Compound, Symmetry, Case, Method, Remark, Result
CoTi2Na3O6, #12, -, DFT (r2SCAN), -, V/N 10.4 A^3/atom
La2CaGeN, #123, at the lattice parameters of CaLa2SnN, rev-vdW-DF2, -, electronic density of states near the Fermi level (within about 0.2 eV) 0.450 states/eV per atom
NiCd3O4, Pmmm, -, hybrid DFT (HSE06), -, maximum local spin moment 1.749 μB
Ag2CoBr4, I-42m, -, hybrid DFT (HSE06), -, ω_max(Γ) of the simulation cell 232.6 cm⁻¹; maximum local spin moment 2.664 μB
RbAlSi, P-6m2, -, DFT (r2SCAN), doubtful: two programs disagree under PBEsol, direction-averaged lattice contribution to the thermal conductivity at 300 K 9.778 W/m·K; κL perpendicular to c at 300 K 13.46 W/m·K; lattice thermal conductivity parallel to c (300 K) 2.409 W/m·K; average lattice thermal conductivity of the isotopically pure crystal at 300 K 9.888 W/m·K
CdSbP, #24, -, DFT (r2SCAN), -, theoretical density 5.509 g cm⁻³; mean nearest-neighbour distance 2.566 Å; a-axis lattice constant 4.811 Å; lattice parameter b 7.552 Å; lattice parameter c 8.797 Å; Sb-site bond length averaged over the 2 nearest neighbours 2.535 Å
LiIrNb, #189, -, SG4, -, ΔEf -0.17 eV per atom
GaAlZn4La6, #139, -, SCAN+rVV10, -, V/N 26.2 A^3/atom
Pd3CaGe, #99, -, DFT (r2SCAN), -, electronic density of states near the Fermi level (within about 0.2 eV) 0.249 states/eV per atom; unscreened plasma energy averaged over polarisation directions 4.461 eV; intraband plasma energy for polarisation parallel to the basal plane 4.202 eV; c-axis Drude plasma frequency 4.938 eV; directionally averaged resistivity–mean free path product 20.16 10⁻¹⁶ Ω m²; ρλ figure of merit for basal-plane transport 22.44 10⁻¹⁶ Ω m²
Sr3N2, #164, -, DFT (PBEsol), -, electronic density of states near the Fermi level (within about 0.2 eV) 0.860 states/eV per atom
CaZnGa, P63/mmc, -, PET-OMAD-S (machine-learned potential), -, elastic stiffness coefficient c44 34.85 GPa; Poisson's ratio (Voigt–Reuss–Hill average) 0.174; vL (polycrystal) 4.541 km s⁻¹; vt (polycrystal) 2.852 km s⁻¹; elastic Debye temperature θD 342.3 K
Ge2S3Te, #156, at the lattice parameters of Hf2S3Te, r²SCAN-L, -, electronic density of states near the Fermi level (within about 0.2 eV) 0.333 states/eV per atom